[PET-OMat-S (machine-learned potential)] InAl2As2Bi (P3m1): formation energy = -0.2 eV per atom
[r2SCAN] Fe2Co2PdPtNi2 (R3m), 2 + 2 superlattice: magnetic moment = 1.6 μB per atom
[PBEsol] ZnPtY (I4mm): lattice constant a = 3.507 Å, lattice constant c = 9.043 Å, density = 10.43 g/cm³, mean distance to the nearest neighbour = 2.793 Å, mean distance from Pt to its 14 nearest neighbours = 3.078 Å
[HSE06@PBE] Li3PS4 (I-42m): theoretical band gap = 4.0 eV
[PBEsol] HfSiC2 (P63mc): volume = 13 Å³ per atom
[HSE06] cubic PbCsCl3 (Pm-3m): theoretical band gap = 2.6 eV
[HSE06@PBE] MoSe2, two-dimensional structure, parallel bilayer, Se-on-Se stacking: theoretical smallest direct gap = 2.041 eV
[PBE] Co2SrAs2 (I4/mmm): magnetic moment = 0.2 μB per atom
[HSEsol] ScInSTe2, two-dimensional structure, 2L, parallel, top-layer S over bottom-layer Te: theoretical band gap = 0.3 eV
[SevenNet-l3i5 (machine-learned potential)] ordered Cd0.5Hg0.5Se (P3m1): formation energy = -0.4 eV per atom
[MACE-MPA-0 (machine-learned potential)] Sn2Pd2AuCuAg2 (Pm), (1,1) superlattice (remark: doubtful: it relaxed to a cell whose proportions differ from the given one's by over 8%): shear modulus (Hill average) = 20.00 GPa, Young's modulus (Hill average) = 56.08 GPa, highest zone-centre vibration of the computed cell = 152.0 cm⁻¹, Poisson's ratio (Hill average) = 0.402, longitudinal speed of sound in a polycrystal = 3.337 km/s, transverse speed of sound in a polycrystal = 1.351 km/s
[PET-OMat-S (machine-learned potential)] Ta2Ti2CN (Cmm2), (2,2) superlattice: volume = 13 Å³ per atom
[r2SCAN+rVV10] SnPdTe2 (P21/m): density of states within about 0.4 eV of the Fermi level = 0.402 states/eV per atom
[PBE] Ge2SnSiO8 (P1), (2,2) superlattice: electron effective mass = 0.56 electron masses
[PBEsol] Co2Ir2PtRu (Pm), (1,1) superlattice: magnetic moment = 0.5 μB per atom
[LDA] PbGeSn2S2Se2 (P4/mmm), (2,2) superlattice: formation energy = -0.4 eV per atom
[PBE] WSe2, two-dimensional structure, 2L, parallel, top-layer Se over bottom-layer W (remark: doubtful): ionization energy = 4.9 eV
[HSEsol] BiSbSe2Te, sheet, two layers, turned 180°, Se over Te: theoretical smallest direct gap = 1.004 eV
[LDA (VWN)] CdPb3Se2S2 (R3m), (2,2) superlattice: hole mass (harmonic mean over directions) = 0.246 m_e
[LDA] Ge4S2TeSe (Pm), (2,2) superlattice (remark: doubtful): electron effective mass = 0.26 electron masses
[HSE06] CdF2, two-dimensional structure, double layer, interlayer rotation 180°, F–F eclipsed across the interface: ionization energy = 10.4 eV
[rev-vdW-DF2] GeC, two-dimensional structure, bilayer, 180° twist, C on top of Ge: electron affinity = 3.3 eV
[LAK] TiPtSiGe (Pm), 1 + 1 superlattice: density of states within about 0.4 eV of the Fermi level = 0.373 states/eV per atom
[PBE] LiMg (P-3m1), 2 + 2 superlattice: volume = 21 Å³ per atom
[PBEsol] Hg2PbCdSe4 (P3m1), (1,1) superlattice (remark: doubtful: the gap is so narrow that the bands may be inverted): electron effective mass = 0.08 electron masses
[BLYP+D3] ordered AlSe0.5S0.5, two-dimensional structure, 2L, parallel, top-layer Se over bottom-layer Al: theoretical smallest direct gap = 2.740 eV
[PBE] hcp Pd (remark: doubtful): density of states within about 0.4 eV of the Fermi level = 1.783 states/eV per atom
[HSE06] anatase TiO2 (I41/amd): theoretical band gap = 3.6 eV; vs experimental value: band gap 3.29 eV (anatase)
[PBE] ordered SnS0.5Te0.5 (Pm): formation energy = -0.3 eV per atom
[r2SCAN] MoTe2, two-dimensional structure, parallel-stacked bilayer with Te in the hollow position: theoretical smallest direct gap = 1.143 eV
[PBEsol] Ni2Ti2SiGe (R3m), (1,1) superlattice: density = 6.083 g/cm³, mean distance to the nearest neighbour = 2.384 Å, lattice constant a = 3.926 Å, lattice constant c = 19.25 Å, mean distance from Si to its 4 nearest neighbours = 2.389 Å, mean distance from Ge to its 4 nearest neighbours = 2.421 Å
[rSCAN] Ti2NbZrGe4 (Pmmm), (1,1) superlattice (remark: doubtful: it includes the strain energy of another functional's geometry): formation energy = -0.5 eV per atom